Calculated properties

[PET-OMat-S (machine-learned potential)] Ag7Ni3 [C2/m]: lowest zone-centre optic mode frequency (negative when imaginary) = 43.22 cm-1